| formula | symmetry | system | theory | dNN(Co–B) at q = +2 [Å] | dNN(Co–B) at q = +1 [Å] |
|---|---|---|---|---|---|
| boron carbide | Cm | Co interstitial defect | r2SCAN meta-GGA | 2.01 | 2.01 |